the aqueous cleavage of the B-O bond of BF2-OSi(OH)3 (a cluster model of borosilicate glass) by HF, 3 further explicit waters, etchant at 1 mol/L, associative path by ωB97M-V/C-PCM//B3LYP-D4 (remark: this method missed its lab check) -> relative Gibbs energy of the post-reaction complex (25 °C, separated reactants as zero) -36.7 kJ mol⁻¹
bare rutile GeO2(110), ordered monolayer of the phosphonic acid C10H6F17O3P (R-PO(OH)2 → RPO3H* + H*, R = 1H,1H,2H,2H-perfluorodecyl, H* on a surface anion) by BEEF-vdW on rev-vdW-DF2 geometries (remark: not checked against measurements; sensitive to the slab's thickness; a small difference, which magnifies errors; at one density or more, protons moved, so the layer isn't quite the equation's product) -> energy change per molecule added on taking the packing density from 2.24 to 2.80 per nm² (negative if energy is released) -2.9 eV